[r²SCAN+D3(BJ)] CsKLaBiS4 (P2/m), on the lattice of CsKLaBiSe4: computed smallest direct gap = 2.291 eV
[evGW@r²SCAN] C4H9NO2Se (P-1), cell parameters taken from C4H9NO2S: computed smallest direct gap = 7.848 eV
[DFT (LDA)] H3S2 (P1): computed smallest direct gap = 3.352 eV
[HSE06+D3] AgH4WNSe4 (I-4), cell parameters taken from AgH4WNS4: computed smallest direct gap = 2.147 eV, median energy of the optical transitions = 4.777 eV